[GGA-PBEsol] β-iron tetraphosphide (0 0 1), thickness t = 8.2 Å (remark: doubtful): mean distance to the nearest neighbour = 2.168 Å, distance between the film's outermost nuclei = 6.386 Å, shortest distance between two atoms = 2.089 Å
[HSE06@PBE] SnPbS2 (No. 38), neutral missing S atom (v_{S}) (5-fold site), 24-site supercell: calculated widest gap near the Fermi level = 0.582 eV, calculated gap between filled and empty levels = 0.473 eV [experimental value: undoped SnPbS2 (Pnma): optical gap = 1.05 eV]
[GGA-PBE] SnSi2C3 (1 0 0) (No. 44), thickness t = 6.5 Å: calculated band gap = 0.44 eV
[HSE06@PBE] BaCO3 (R3m), (11-20) surface, 5.4 Å film: ionization potential = 6.69 eV
[PET-OMat-S (machine-learned potential)] Fe3Co3NiPd2 (P31m), (10-10) surface, 11.5 Å film: surface energy = 1.90 J/m2
[r²SCAN] C49 titanium disilicide (1 0 0) (No. 63), thickness t = 8.9 Å (remark: doubtful: it includes the strain energy of another functional's geometry): surface energy = 2.13 J/m2
[GGA-PBE] Si3Ge2C3 (No. 35): mean distance from Ge to its 4 nearest neighbours = 2.117 Å
[vdW-DF] VSe2 (P-3m1), sheet, 3 layers: calculated band gap = 0.00 eV